Calculated properties

Formula  Symmetry  Functional  Volume [Å³ per atom]
Sc2V3Fe  P63/mmc  HSE06  15.6